According to PBEsol, Ta₅MoIr₆ in Pm, No. 6 has a mean density of states in a window of roughly ±0.4 eV centred on EF of 0.714 states/eV per atom and an excess enthalpy over a mechanical mixture of Pmma MoIr and Pmma TaIr of -6.242 meV atom⁻¹. At the PBEsol level, Bi substituting for Sn in Pt9ZnSn2 in P4/mmm (1 in 8) shows a mean density of states in a window of roughly ±0.4 eV centred on EF of 0.502 states/eV per atom. At the vdW-DF2 level, Pt₂CuAl₃ in P4̄m2, No. 115 shows a mean density of states in a window of roughly ±0.4 eV centred on EF of 0.415 states/eV per atom. At the PBEsol level, Ptᵢ[0] in ScPtGe in Pnma, No. 62 (24-site supercell) shows a mean density of states in a window of roughly ±0.4 eV centred on EF of 0.382 states/eV per atom. According to MS0, Ag_Ir in MoCr₄Ir in F4̄3m, No. 216 (1/4 substitution) has a mean density of states in a window of roughly ±0.4 eV centred on EF of 0.853 states/eV per atom. At the LDA level, a neutral As vacancy in Ga2NAs in R3m (28-atom cell) shows a mean density of states in a window of roughly ±0.4 eV centred on EF of 0.101 states/eV per atom. According to PBEsol, rocksalt NbC in Fm3̄m, No. 225 has a mean density of states in a window of roughly ±0.4 eV centred on EF of 0.362 states/eV per atom. According to r2SCAN, Ca₅Zn₃ in Fmmm, No. 69 has a mean density of states in a window of roughly ±0.4 eV centred on EF of 0.813 states/eV per atom. At the HSEsol level, Fᵢ[0] in BaO₂F in R3m, No. 160 (32-site supercell) (remark: doubtful: the cells may be in different spin or electronic states, so their differences needn't come from the stated change) shows a mean density of states in a window of roughly ±0.4 eV centred on EF of 0.317 states/eV per atom. According to r2SCAN, Mn_Fe (site 2 of 4) in Hf₃Fe₈Sn in Cm, No. 8 (1/24 substitution) has a mean density of states in a window of roughly ±0.4 eV centred on EF of 0.559 states/eV per atom, a spin polarization near EF of -6.68 %, a net magnetic moment of the simulation cell (spin only) of 45.47 Bohr magnetons and a largest local magnetic moment (spin contribution) of 2.355 Bohr magnetons. According to PBEsol, In_Ge in SnCoGe in F4̄3m, No. 216 (1/8 substitution) has a mean density of states in a window of roughly ±0.4 eV centred on EF of 0.626 states/eV per atom. At the GAM level, Cd_Al (14-fold site) in Ru₂PtAl₃ in Cmmm, No. 65 (1/12 substitution) shows a mean density of states in a window of roughly ±0.4 eV centred on EF of 0.508 states/eV per atom.